Simulation summary

When chalcopyrite MgSiN2 (-0.8% uniaxial deformation along [001]) is calculated with HSE06 (remark: doubtful: it includes the strain energy of another functional's geometry), the strain energy is -0.347 meV per atom.
When cubic Mo7W (Im-3m, #229) (-3% [001] uniaxial strain, lateral dimensions fixed) is calculated with MACE-MPA-0 (machine-learned potential), the strain energy is 24.73 meV per atom and the uniaxial stress (+ tensile, − compressive) is -17.18 GPa.